Calculated properties

Y + Ir system (two neutral atoms in free space), energetically most favorable electronic state identified; scalar-relativistic r2SCAN; energy of the next electron configuration found above the lowest (1.4 Å apart): 0.91 eV; energy of the next electron configuration found above the lowest (1.5 Å apart): 0.92 eV; energy of the next electron configuration found above the lowest (1.6 Å apart): 0.99 eV
an isolated pair of neutral Ar and Nb atoms, lowest electronic state found; scalar-relativistic r2SCAN; energy of the next electron configuration found above the lowest (1.3 Å apart): 0.02 eV; energy of the next electron configuration found above the lowest (1.4 Å apart): 0.01 eV; energy of the next electron configuration found above the lowest (1.5 Å apart): 0.16 eV; energy of the next electron configuration found above the lowest (1.6 Å apart): 0.34 eV; energy of the next electron configuration found above the lowest (1.8 Å apart): 0.62 eV; energy of the next electron configuration found above the lowest (2 Å apart): 0.77 eV
Ta + Ir system (two neutral atoms in free space), energetically most favorable electronic state identified; scalar-relativistic r2SCAN; energy of the next electron configuration found above the lowest (0.45 Å apart): 0.37 eV; energy of the next electron configuration found above the lowest (0.5 Å apart): 0.71 eV; energy of the next electron configuration found above the lowest (0.6 Å apart): 0.11 eV; energy of the next electron configuration found above the lowest (0.7 Å apart): 0.36 eV; energy of the next electron configuration found above the lowest (0.8 Å apart): 0.07 eV; energy of the next electron configuration found above the lowest (0.9 Å apart): 0.40 eV
Zr + Te system (two neutral atoms in free space), energetically most favorable electronic state identified; scalar-relativistic r2SCAN; energy of the next electron configuration found above the lowest (0.4 Å apart): 0.61 eV; energy of the next electron configuration found above the lowest (0.45 Å apart): 0.41 eV; energy of the next electron configuration found above the lowest (0.5 Å apart): 0.21 eV; energy of the next electron configuration found above the lowest (1.1 Å apart): 0.62 eV; energy of the next electron configuration found above the lowest (1.2 Å apart): 0.08 eV; energy of the next electron configuration found above the lowest (1.3 Å apart): 0.22 eV
Cl + Ar system (two neutral atoms in free space), energetically most favorable electronic state identified; scalar-relativistic r2SCAN; energy of the next electron configuration found above the lowest (0.45 Å apart): 0.60 eV; energy of the next electron configuration found above the lowest (0.7 Å apart): 0.64 eV; energy of the next electron configuration found above the lowest (0.8 Å apart): 0.15 eV; energy of the next electron configuration found above the lowest (0.9 Å apart): 0.69 eV; energy of the next electron configuration found above the lowest (1 Å apart): 0.29 eV; energy of the next electron configuration found above the lowest (1.1 Å apart): 0.75 eV
Br + I system (two neutral atoms in free space), energetically most favorable electronic state identified; scalar-relativistic r2SCAN; energy of the next electron configuration found above the lowest (0.35 Å apart): 0.26 eV; energy of the next electron configuration found above the lowest (0.4 Å apart): 0.64 eV; energy of the next electron configuration found above the lowest (0.45 Å apart): 0.29 eV; energy of the next electron configuration found above the lowest (0.5 Å apart): 0.23 eV; energy of the next electron configuration found above the lowest (0.7 Å apart): 0.36 eV
Cl + V system (two neutral atoms in free space), energetically most favorable electronic state identified; scalar-relativistic r2SCAN; energy of the next electron configuration found above the lowest (0.25 Å apart): 0.79 eV; energy of the next electron configuration found above the lowest (0.4 Å apart): 0.39 eV; energy of the next electron configuration found above the lowest (0.8 Å apart): 0.88 eV; energy of the next electron configuration found above the lowest (0.9 Å apart): 0.15 eV; energy of the next electron configuration found above the lowest (1 Å apart): 0.74 eV; energy of the next electron configuration found above the lowest (1.1 Å apart): 0.12 eV
an isolated pair of neutral Nb and Ir atoms, lowest electronic state found; scalar-relativistic r2SCAN; energy of the next electron configuration found above the lowest (0.8 Å apart): 0.55 eV; energy of the next electron configuration found above the lowest (0.9 Å apart): 0.78 eV; energy of the next electron configuration found above the lowest (1 Å apart): 0.61 eV; energy of the next electron configuration found above the lowest (1.1 Å apart): 0.35 eV; energy of the next electron configuration found above the lowest (1.2 Å apart): 0.01 eV; energy of the next electron configuration found above the lowest (1.3 Å apart): 0.17 eV
Sc + Hf system (two neutral atoms in free space), energetically most favorable electronic state identified; scalar-relativistic r2SCAN; energy of the next electron configuration found above the lowest (0.3 Å apart): 0.94 eV; energy of the next electron configuration found above the lowest (0.35 Å apart): 0.53 eV; energy of the next electron configuration found above the lowest (0.4 Å apart): 0.95 eV; energy of the next electron configuration found above the lowest (0.6 Å apart): 0.98 eV; energy of the next electron configuration found above the lowest (0.7 Å apart): 0.78 eV; energy of the next electron configuration found above the lowest (0.8 Å apart): 0.27 eV
Sb + Ta system (two neutral atoms in free space), energetically most favorable electronic state identified; scalar-relativistic r2SCAN; energy of the next electron configuration found above the lowest (1.4 Å apart): 0.72 eV; energy of the next electron configuration found above the lowest (1.5 Å apart): 0.36 eV; energy of the next electron configuration found above the lowest (1.6 Å apart): 0.03 eV; energy of the next electron configuration found above the lowest (1.8 Å apart): 0.14 eV; energy of the next electron configuration found above the lowest (2 Å apart): 0.06 eV; energy of the next electron configuration found above the lowest (2.2 Å apart): 0.08 eV
Al + Cr system (two neutral atoms in free space), energetically most favorable electronic state identified; scalar-relativistic r2SCAN; energy of the next electron configuration found above the lowest (0.15 Å apart): 0.13 eV; energy of the next electron configuration found above the lowest (0.2 Å apart): 0.55 eV; energy of the next electron configuration found above the lowest (0.3 Å apart): 0.73 eV; energy of the next electron configuration found above the lowest (0.35 Å apart): 0.16 eV; energy of the next electron configuration found above the lowest (0.4 Å apart): 0.70 eV; energy of the next electron configuration found above the lowest (0.8 Å apart): 0.32 eV
Cl + La system (two neutral atoms in free space), energetically most favorable electronic state identified; scalar-relativistic r2SCAN; energy of the next electron configuration found above the lowest (0.25 Å apart): 0.14 eV; energy of the next electron configuration found above the lowest (0.3 Å apart): 0.19 eV; energy of the next electron configuration found above the lowest (0.8 Å apart): 0.44 eV; energy of the next electron configuration found above the lowest (0.9 Å apart): 0.44 eV; energy of the next electron configuration found above the lowest (1 Å apart): 0.11 eV; energy of the next electron configuration found above the lowest (1.1 Å apart): 0.18 eV